Simulation summary

Q: What does PET-MAD-S 1.6+D3(BJ) (machine-learned potential) give for CdI2-type HfSe₂ (under +1.2% shear between [1-100] and [11-20])?
A: The mean lattice thermal conductivity at 300 K is 5.922 W/(m K), the lattice thermal conductivity across the c axis at 300 K is 8.070 W/(m K), the lattice thermal conductivity along the c axis at 300 K is 1.626 W/(m K) and the mean lattice thermal conductivity at 300 K with a single isotope of each element is 5.971 W/(m K).

Task: estimate the MACE-MPA-0 (machine-learned potential) result for Ga2 Ir2 La1 [No. 139] (remark: without LO-TO splitting).
Answer: highest zone-center phonon frequency 215 cm-1

Q: What does r2SCAN meta-GGA give for Ge2 Sn1 [No. 164] (under biaxial strain of +1% in the (0001) plane)?
A: The strain normal to the (0001) plane is -0.390 %.

Q: What does r2SCAN+D3(BJ) give for Cd2 O1 S1 [No. 122]?
A: The volume is 20.0 Å³/atom.